AlGaO₃ (Pnma) was studied in r2SCAN meta-GGA, where its optical absorption threshold at 10 per micron equals 4.884 eV, its power reflection coefficient at 589 nm equals 10.35 %, its n(589 nm) equals 1.948, its 589 nm extinction coefficient equals 0.000, its n(193 nm) equals 2.186 and its 193 nm extinction coefficient equals 0.346.

CoCr₈ (I4/mmm) (biaxial ε∥ = +1.5%, (001) plane) was studied in r2SCAN meta-GGA (remark: doubtful), where its a-axis lattice constant equals 8.594 Å, its unit-cell parameter c equals 2.804 Å, its density ρ equals 7.615 g/cc, its mean NN distance equals 2.455 Å, its shortest Cr–neighbor distance in the first coordination shell equals 2.454 Å and its longest Cr bond length in the first coordination shell equals 2.483 Å.

Within DFT (PBEsol), WTa₁₁ (Cmmm) ((001) plane strained biaxially by +4.5%, remaining dimensions unchanged) is found to have an electronic density of states near the Fermi level (within about 0.4 eV) of 1.327 states/eV per atom, a strain energy of 93.52 meV/atom and a mean in-plane stress (negative in compression) of 17.32 GPa.

WMoO6 (R3m) (-1.5% biaxial strain in the (0001) plane) was studied in MS2 (remark: doubtful), where its harmonic mean of the directional hole effective masses equals 1.655 m_e.